Computed values

Within r²SCAN with HSE06 band edges, the C_{P} defect in rhombohedral CdGa4P4S [R3m] (3a (0, 0, 0.25)) is found to have a charge-state transition level (0/-1) referenced to the VBM of 0.06 eV and a charge-state transition level (0/-1) under the CBM of 2.30 eV.